Computed values

Calculations on SiBO2N (Ima2) with r²SCAN yield a theoretical density of 2.00 g/cm3, a decomposition energy (negative if stable) of 90 meV per atom and a cohesive energy (E_coh) of 6.54 eV per atom.